Be2Zn [Fd-3m] by r²SCAN -> volume 9.8 Å³/atom
ZrIrAuAl [F-43m] by r²SCAN -> calculated band gap 0.00 eV
WAlB4 [P6/mmm] by HSE12s -> lowest optical phonon at the zone centre (negative if imaginary) 123.0 cm⁻¹
Nb3MoRu2 [P4/mmm] by HSE (remark: doubtful) -> density of states within about 0.2 eV of the Fermi level 0.419 states/eV per atom
In2Ga3N5 [I-4m2], P = 2 GPa by r²SCAN -> lowest optical phonon at the zone centre (negative if imaginary) 86.44 cm⁻¹
Y2SnSe [R-3m] by GGA-PBEsol -> elastic constant C13 55.91 GPa, elastic constant C33 101.8 GPa, elastic constant C44 60.51 GPa, Drude plasma energy (mean over directions) 2.732 eV, Drude plasma energy (in the basal plane) 2.979 eV, Drude plasma energy (along c) 2.154 eV
TaFe2Rh [I4/mmm] by BEEF-vdW -> density of states within about 0.2 eV of the Fermi level 0.829 states/eV per atom, mean Fermi velocity 3.058 10⁵ m/s, spin polarisation near the Fermi level -65.50 %, largest spin moment on one atom 2.410 μB
SrSbAs [P3m1], in the BaSbAs lattice by TASK (remark: doubtful) -> mean Fermi velocity 5.606 10⁵ m/s